First-principles data

* amorphous In-Ga-Zn oxide (In:Ga:Zn = 10:1:1), H atom (neighbours In at 1.92 Å (which has 5 O), In at 2.12 Å (5 O); nearest O at 2.42 and 2.45 Å) at interstitial H (charge -1; as H on metal; nearest metals In at 1.9 Å, In at 2.1 Å, Ga at 2.3 Å, Ga at 2.6 Å and In at 2.8 Å): LAK on r²SCAN geometries (remark: such values missed their lab check, which had only other elements; a learned potential made the glass; usually not the lowest form at this charge) NQCC C_Q for ²H 0.045 MHz, EFG asymmetry parameter η 0.23
* Al(CH3)3Cl* → Al(CH3)3* + Cl* on W(110): r²SCAN+rVV10//rev-vdW-DF2 (remark: the same calculation in rev-vdW-DF2 missed its lab check; a bond is so stretched that an adsorbate may be little more than its pieces; only an estimate, as no saddle converged; further bonds break past the saddle) E_TS − E_IS, with the adsorbed reactant as initial state 0.23 eV